DFT results

transition-state theory on r²SCAN+rVV10 (no better than guessing on published processes) gives the initial uptake of B2H6 with no inhibitor on (100)-oriented Ge substrate (2×1, every dimer atom bonded to one H) relative to an amorphous SiO$_2$ substrate (4.1 OH/nm²) (at 10 Pa precursor) (remark: this method missed its lab check on sticking probabilities; first steps on ideal surfaces, not a film's selectivity; one patch of a glass that a learned potential made; the slab has a lower form; this approach missed its lab check on selectivity; uptake on H-terminated Ge is rough) a log10 of the uptake rate on H-terminated Ge over that on SiO2 (400 °C) of -3.3, a log10 of the uptake rate on H-terminated Ge over that on SiO2 (500 °C) of -2.7 and a log10 of the uptake rate on H-terminated Ge over that on SiO2 (600 °C) of -2.3.